Computed values

With r2SCAN meta-GGA, we obtain for monoclinic BiCsF4 (space group C2) a volume of 20 Å³/atom.

Calculations on monoclinic As7PS12 (space group Pm) with HSE06+D3 yield a calculated smallest direct gap of 1.925 eV.